TiSi2 (space group Fddd), Ge migration by the vacancy mechanism, on Si's site, paired with a vacancy of Si, axes a < b < c; optB86b-vdW on r2SCAN geometries (remark: the same calculation in r2SCAN missed its lab check); Q at fixed vacancy concentration: 0.39 eV
amorphous SiO2 with 4.1 OH per nm², reaction [C11H19O2]* + Hf(NMe2)4 → NMe2* + [C11H19O2]Hf(NMe2)3 (Hf(NMe2)4 = tetrakis(dimethylamido)hafnium) at a full inhibitor layer of 2,2,6,6-tetramethyl-3,5-heptanedione (enol) (bound by Hthd + OH* → C11H19O2* + H2O; 1.4 per nm²), 1.45 nm² cell; rev-vdW-DF2//r2SCAN+rVV10 (remark: not checked against measurements; a higher saddle may lie on the way; one patch of a glass that a learned potential made; the reference layer relaxed to a lower form; the slab has a lower form); transition-state energy referenced to the reactants at infinite separation: 2.54 eV; activation energy from the adsorbed state: 3.31 eV
gas-phase ligand exchange Si(CH3)3(N(CH3)2) + Al(CH3)3 → Si(CH3)4 + Al(N(CH3)2)(CH3)2; ωB97M-V//ωB97X-D3(BJ) (remark: not checked against measurements); enthalpy of reaction at 298 K: -41.1 kJ/mol; ΔG of reaction at 100 °C and 1 bar: -30.6 kJ/mol; ΔG of reaction at 200 °C and 1 bar: -28.6 kJ/mol; ΔG of reaction at 300 °C and 1 bar: -26.6 kJ/mol; ΔG of reaction at 400 °C and 1 bar: -24.8 kJ/mol
fluorine-doped SnO$_{2}$ (P42/mnm) with [F_O] = 8.6×10²⁰ cm⁻³ (1.56% of that sublattice), periodic array of neutral dopants, at the undoped r2SCAN lattice, no spin-orbit coupling; TASK on r2SCAN geometries (remark: not checked against measurements); relative band velocity at E$_{F}$ (doped/undoped, with the dopant-array band-folding correction): 1; band-unfolding weight on the Fermi surface: 98 %; fluorine admixture in the band at the Fermi energy: 0.5 %; percentage contribution of the replaced atom to the undoped band at the Fermi level: 0.7 %
decomposition of adsorbed CHCOH to adsorbed COH and adsorbed CH on the Rh(111) surface; RPBE//rev-vdW-DF2 (remark: no saddle, as the path falls straight to the products); peak energy of the proposed reaction pathway with respect to the adsorbed reactant: 0.49 eV; E$_{max}$ of the proposed path vs. gas-phase reactant: -2.13 eV
InGaZnO$_{4}$ in the amorphous state, Zn atom (bonded to 4 O; 3.15 Å from the defect) at an O vacancy (charge 0; the missing O was bonded to 1 In, 1 Ga and 1 Zn; nearest metals Ga at 1.7 Å, Zn at 1.8 Å, In at 2.4 Å, Zn at 3.2 Å and In at 3.4 Å); HSE06 on r2SCAN geometries (remark: such values missed their lab check; a learned potential made the glass); ⁶⁷Zn NQCC (C_Q): 23.8 MHz
decomposition of surface-bound SiF$_{2}$CH$_{3}$ to surface-bound SiFCH$_{3}$ and fluorine adatom on Ru(0001); RPBE//rev-vdW-DF2; intrinsic activation energy of the surface step, from the adsorbed reactant: 1.05 eV
a free-standing (-101) film of 8 cation layers cut from monoclinic (P21/c) HfO2, with 3 × (O added as a peroxide) on each face per 35 Å² cell; r2SCAN+rVV10 (remark: not checked against measurements; the k-mesh can miss a band edge); mean IE of the two faces: 7.48 eV; mean of the top- and bottom-surface EAs: 3.92 eV; computed E$_{g}$ (counting any surface states): 3.56 eV
bare Mo(110) surface, C atom (in C6H5CoO; bonded to O and Co, and to 3 Mo of the surface) of the adsorbed product of the step CoCp(CO)2 → Co(C5H5)(CO)* + CO*, coverage 0.89 per nm²; RPBE ΔSCF on r2SCAN+rVV10 geometries (remark: its lab check passed, but had no case like this; the product may have lower forms); binding energy E$_{b}$ of the carbon 1s level with respect to the Fermi energy after calibration to one experimental line: 284.48 eV
the gas-phase dissociative electron attachment e⁻ + SF4Br → SF3Br⁻ + F; B2GP-PLYP-D3(BJ)//ωB97X-D3(BJ) (remark: not checked against measurements; a species has a lower, rearranged form; the neutral has a lower form); thermodynamic threshold energy at 0 K: -1.11 eV
gas-phase reaction InH2(nPr) → InH2 + nPr; a collision-limit estimate on ωB97M-V//PBE0-D3(BJ) (remark: not checked against measurements); upper-limit estimate of log10(k$_{∞}$ / s⁻¹) at T = 200 °C: -9.5; upper-limit estimate of log10(k$_{∞}$ / s⁻¹) at T = 300 °C: -4.6; upper-limit estimate of log10(k$_{∞}$ / s⁻¹) at T = 400 °C: -1.2
an isolated pair of neutral Ni and As atoms, lowest electronic state found, relative to the separate atoms; scalar-relativistic r2SCAN (remark: not checked against measurements); interatomic potential at 1.2 Å: 33.88 eV; interatomic potential at 1.3 Å: 19.97 eV; interatomic potential at 1.4 Å: 11.24 eV; interatomic potential at 1.5 Å: 5.628 eV; interatomic potential at 1.6 Å: 2.136 eV; interatomic potential at 1.8 Å: -1.199 eV
otherwise H-terminated Si(111), band of the Si-H stretch of SiH bonded to three Si (3 modes per cell) at the reacting site after the step SiH2Cl2(g) → SiHCl2* + H* (at two neighbouring top atoms (bare Si and bare Si)), 1.2 nm² cell; rev-vdW-DF2 (remark: not checked against measurements; the product may have lower forms); I$_{IR}$ per cell (E ⊥ surface): 22 km/mol
Ir(111), with a quarter layer of O in fcc hollows (2×2), Al atom (bonded to O and 2 C, and to O of the surface) of intact adsorbed AlMe2(OiPr), coverage 0.98 per nm²; PBEsol ΔSCF on r2SCAN+rVV10 geometries (remark: its lab check passed, but had no case like this; its calibration, in a metal, may not carry over; at best metastable, as a reacted form is lower); binding energy E$_{b}$ of the aluminum 2p3/2 level with respect to the Fermi energy after calibration to one experimental line: 72.31 eV
pristine Cu(111), reaction [C4H9S]* + AlMe3 → Me* + [C4H9S]AlMe2 (AlMe3 = trimethylaluminium) at a full inhibitor layer of butanethiol (bound by BuSH → C4H9S* + ½ H2; 6.1 per nm²), less one molecule per cell,, 1.48 nm² cell, gas at 10 Pa; transition-state theory on rev-vdW-DF2//r2SCAN+rVV10 (remark: not checked against measurements; with estimated vibrations); log10(net TOF / s⁻¹) at 150 °C, without competing reactions: -11.2; log10(net TOF / s⁻¹) at 250 °C, without competing reactions: -9.1; log10(net TOF / s⁻¹) at 350 °C, without competing reactions: -7.6
atomic P adlayer on the Mo/Si-terminated (110) surface of tetragonal MoSi$_{2}$, 1.25 nm² cell; rev-vdW-DF2 (remark: not checked against measurements); mean formation energy per adsorbate at 14.4 per nm², against PH$_{3}$(g) and H$_{2}$(g): -0.61 eV; mean formation energy per adsorbate at 15.2 per nm², against PH$_{3}$(g) and H$_{2}$(g): -0.54 eV
amorphous oxide with a metal composition of In:Ga:Zn = 2:1:3, In atom (bonded to 5 O; 3.58 Å from the defect) at an O vacancy holding one H (charge +1; as H on metal; the missing O was bonded to 1 In, 2 Ga and 1 Zn; nearest metals Ga at 1.8 Å, Zn at 2.0 Å, Ga at 2.3 Å, In at 2.6 Å and In at 3.3 Å); r2SCAN meta-GGA (remark: not checked against measurements; a learned potential made the glass; without the cell's charged background, about 0.2 eV higher per unit of positive charge; with the core hole its sign may differ); In 1s binding energy shift in the initial-state approximation, relative to the In mean in the pristine film: 0.17 eV; In 1s binding energy shift without final-state effects, relative to the same atom in the absence of the defect: 0.00 eV
a free-standing (101) film of 4 cation layers cut from polar orthorhombic (Pca21) ZrO2, polar axis c, with 3 H2O taken up on each face and 1 × (H⁺ taken off on the positive face and H⁺ added on the negative face) per 37 Å² cell; r2SCAN+rVV10 (remark: not checked against measurements; sensitive to the arrangement of H); E$_{vac}$(P+ face) − E$_{vac}$(P− face): -0.36 eV; IE shift vs. bare film (from bulk E$_{v}$, avg. of both faces): -0.60 eV
alpha-Ga2O3 (space group R-3c), N on O's site, charge -1; r2SCAN meta-GGA; N self-force constant along the softest principal axis: 13.8 eV/Å²; on-site force constant of N along the intermediate principal axis: 24.8 eV/Å²; on-site IFC of N (stiffest axis): 31.0 eV/Å²
isolated neutral B–I atom pair, lowest electronic state found, the interaction energy over the bare nuclei's repulsion; scalar-relativistic r2SCAN (remark: not checked against measurements; the basis may hold a barely bound electron too tightly); screening function Φ(R = 0.15 Å): 0.344
a 4-atom Ni cluster on bare TiN(111), ending in Ti, lowest form found, unreacted with the surface; RPBE (remark: the same calculation in r2SCAN+rVV10 missed its lab check; the program warned about an electronic state; the slab's magnetism may be an artefact); binding energy per atom relative to isolated adatoms (positive = bound): 0.17 eV; reaction energy for cluster(N) → cluster(N−1) + isolated adatom, all adsorbed: 0.19 eV; formation energy per atom relative to the bulk metal: -0.19 eV; cohesive energy per atom of the adsorbed cluster, including its bonding to the surface, vs. free atoms (positive = bound): 4.32 eV; ΔE of fission into supported clusters of size 2 and 2: 0.38 eV
cobalt disilicide, densely packed step exposing a triangular microfacet (step B) on the (111) facet, fluorite structure, unreconstructed, terrace ending in a whole Si-Co-Si layer, one layer high, from the vicinal (553) surface with terraces 14.1 Å wide, third lowest-energy edge termination in PBEsol at midway chemical potentials, whose least coordinated atom is Co with 4 neighbours, with 1 fewer Si atom per period than the crystal and its terraces would have, mean over the Co atoms with 7 neighbours within 2.76 Å; DFT (PBEsol); atomic shift from the bulk-truncated position perpendicular to the vicinal plane (positive toward the vacuum): 0.04 Å; mean bond strain with respect to the bulk crystal: -0.4 %; occupied d-band center relative to the Fermi level: -2.17 eV
Ru(OH)_ads → RuO_ads + H_ads on aluminum-terminated RuAl(100); rev-vdW-DF2 (remark: this method puts whole depositions too far uphill); reaction energy for separately adsorbed reactants and products: 0.04 eV